Simulation summary

At the HSE06-D3(BJ)//r2SCAN+rVV10 level, the reaction O-[C3H9Si]* + Hf(MeCp)2Me2 → O-Hf(MeCp)2Me* + [C3H9Si]Me (Hf(MeCp)2Me2 = dimethylbis(methylcyclopentadienyl)hafnium) at a full inhibitor layer of (dimethylamino)trimethylsilane (bound by SiMe3(NMe2) + H* → SiC3H9* + C2H7N; 2.5 per nm²) on amorphous HfO2 surface bearing 6.7 OH groups per nm² (1.19 nm² surface unit cell) (remark: not checked against measurements; from a constrained structure, not a true saddle; one patch of a glass that a learned potential made) shows a transition-state energy referenced to the reactants at infinite separation of 2.94 eV and a surface reaction barrier starting from the adsorbed state of 3.84 eV.

According to r2SCAN on r2SCAN+rVV10 geometries, a freestanding (001)-oriented ZrO2 thin film 8 cation layers thick, cut from the ferroelectric orthorhombic Pca2_1 phase (P along c, 1 F⁻ adsorbed on the P+ surface and 1 F substituting for O on the P− surface per 27 Å²) (remark: not checked against measurements; rough, as the bare film leaves this phase) has a per-pair energy of placing charges on the bare film's surfaces by reaction with HF and elimination of H2O (negative means energetically favourable) of -1.703 eV.

At the rev-vdW-DF2 with HSE06 band edges level, a Fe_Al center in monoclinic ordered Ga0.125Al0.875N [Cm] (chemically ordered alloy, 2a site, 4 N neighbors, mean bond length 1.90 Å, elemental reservoirs) (remark: not checked against measurements) shows a defect formation energy E^f for a mid-gap Fermi level of 3.99 eV and a favored charge state for the Fermi level at the gap center of 0.00 e.

At the PBE0-D3(BJ)//ωB97X-D3(BJ) level, the gas-phase dissociation SiCl(OMe) → Si(OMe) + Cl (remark: not checked against measurements) shows an energy required to break the bond at T = 0 K of 4.60 eV.

According to transition-state theory on ωB97M-V//r2SCAN+rVV10, the reaction C6H4N3* + H2O → benzotriazole + OH* at a full inhibitor layer of benzotriazole (bound by benzotriazole + NH2* → C6H4N3* + NH3; 3.4 per nm²) on amorphous Si3N4 with 4.3 NH2 and 4.3 NH per nm² (1.16 nm² cell, gas at 10 Pa) (remark: r2SCAN+rVV10 missed its lab check on layers' densities and losses; its edge-sharing tetrahedra may be unusually reactive; one patch of a glass that a learned potential made; the saddle covers only part of the step; the slab has a lower form; the top comes before the co-reactant splits) has an Arrhenius activation energy of the surface reaction starting from the adsorbed state at 250 °C of 1.71 eV, a log10 k_fwd (k_fwd in s⁻¹, adsorbed reactant) at 250 °C of -5.3, a log10 of the rate constant of the reverse reaction in s⁻¹ at 250 °C of -6.5 and a decadic logarithm of the reaction probability per incident molecule at 250 °C of -16.3.

At the rev-vdW-DF2 level, Mo2Cl10(s) (molecular solid, space group: C2/m, formula units per primitive cell: 3) (remark: the crystal's vibrations may need more k-points; the crystal's electronic state is unsure) shows a frequency of the lowest optical mode at the Γ point of 32 cm-1.

At the scalar-relativistic r2SCAN level, an isolated pair of neutral Ge and Tc atoms (lowest electronic state found, spin-unrestricted) shows a 2M_S at R = 1.6 Å of 3 and a 2M_S at R = 1.8 Å of 3.

At the DFT-r2SCAN level, a-InGaZnO (In:Ga:Zn = 1:4:1) with one O atom replaced by N (at an O site with original bond lengths of 1.81 and 1.91 Å (Ga–O) and 2.12 Å (In–O)) (remark: a learned potential made the glass; not checked against measurements, and a related check on crystals missed; one site in one model) shows a trap level Et − Ev (+/-) of 0.71 eV.

According to a collision-limit estimate on ωB97M-V//PBE0-D3(BJ), the gas-phase reaction Hf(vinyl)4 → Hf(vinyl)3 + vinyl (remark: not checked against measurements) has a maximum possible log10 k∞ at 200 °C, k∞ in s⁻¹ of -20.3, a maximum possible log10 k∞ at 300 °C, k∞ in s⁻¹ of -13.4 and a maximum possible log10 k∞ at 400 °C, k∞ in s⁻¹ of -8.5.

At the r2SCAN-D4/SMD//B3LYP-D4 level, Sn–O bond cleavage in Sn(OH)3-OSn(OH)3 (a cluster model of SnO2) by Cl⁻ in aqueous solution (3 additional explicit H₂O, etchant at 1 mol L⁻¹, path starting with binding of the new group at the metal center) (remark: this method missed its lab check; includes the metal's uptake of water; the metal may hold too few waters; forms with a further bridge, which can be much lower, were left out) shows a ΔGRC relative to isolated reactants (T = 25 °C) of -93.7 kJ/mol, a first transition-state free energy referenced to the reactants at infinite separation (tin–chlorine bond formation, 25 °C) of -71.9 kJ/mol, a Gibbs energy with respect to the infinitely separated reactants of the intermediate with the bond intact and a new group other than water coordinated to the metal at 25 °C of -125.3 kJ/mol, a free energy of the second transition state (Sn–O bond breaking) relative to the isolated reactants at 25 °C of -79.0 kJ/mol and a G(product complex) − G(separated reactants) at 25 °C of -85.1 kJ/mol.

At the DD-r2SCAN level, the (V_Ga–H_i) defect complex in gallium nitride GaN (N↑ − N↓ equivalent to 2 μB at q = 0 and 1 μB at q = -1) (remark: the spin is unsure; such barriers missed their lab check, and real ones can be far lower) shows a ΔEb for e⁻ capture (Marcus), initial charge state 0 of 0.91 eV.

At the ωB97X-D3(BJ) level, the vapor-phase ligand metathesis of Nb(CH3)3Cl2 with BH3 giving NbH(CH3)3Cl and BH2Cl shows a change in entropy from reactants to products at 298 K and 1 bar of 21.0 J/(mol K) and a ΔZPE_rxn of 1.9 kJ/mol.

According to DFT-r2SCAN, interstitial B in diamond cubic Si [Fd-3m] (charge +1) has a B self-force constant along the softest principal axis of 6.5 eV/Å², a middle eigenvalue of the on-site force-constant matrix of B of 6.5 eV/Å² and an on-site IFC of B (stiffest axis) of 18.3 eV/Å².

At the LAK on r2SCAN geometries level, a Ga atom (neighbours O at 1.78, 1.85 and 1.87 Å; H at 1.63 Å; nearest metal Zn at 2.87 Å; 1.63 Å from the defect) at an O vacancy holding one H (charge +1; as H on metal; the missing O was bonded to 2 In, 1 Ga and 1 Zn; nearest metals Ga at 1.7 Å, In at 2.4 Å, Zn at 2.6 Å, In at 2.8 Å and Zn at 3.2 Å) in amorphous InGaZnO4 (a-InGaZnO4) (remark: such values missed their lab check; a learned potential made the glass) shows a ⁷¹Ga quadrupolar coupling constant C_Q of 10.8 MHz and a quadrupolar asymmetry parameter ηQ of 0.60.

According to DFT-r2SCAN, tetragonal (P42/nmc) Hf0.5Zr0.5O2 with Gd on 12.5% of the cation sites and compensating vacancies on 3.12% of the O sites (clamped to the polar phase's (111) plane at 0% biaxial strain, in its own lowest orientation, one quasi-random Hf14Zr14Gd4O62 cell) (remark: not checked against measurements; the tetragonal cell is distorted, and is tetragonal only on average; nearer to cubic than to tetragonal) has an average high-frequency dielectric constant ε∞ of 4.80.

At the r2SCAN + transition-state theory with a kT/h prefactor level, an O₂Si≡Si• centre near the SiO2/Si(001) interface, model 2 (0.9 Å into the amorphous SiO2 from interface 1, total charge 0, reaction: Si-H + H′2 → Si-H′ + HH′) (remark: one path at one site in one model; the same calculation in HSE06 missed its lab check) shows a base-10 logarithm of the zero-point-corrected forward rate in s⁻¹ at 125 °C of -15.6, a base-10 logarithm of the zero-point-corrected forward rate in s⁻¹ at 400 °C of -3.7, a log10(k_rev/s⁻¹) with zero-point energy correction at 125 °C of -17.4 and a log10(k_rev/s⁻¹) with zero-point energy correction at 400 °C of -4.8.